Formula & Space group & Method & ΔHf [eV/atom] \\
\hline
Rb-Ba-Ag compound Rb₂Ba₃Ag₁₈ & R3̄m, #166 & r²SCAN+rVV10 & -0.08 \\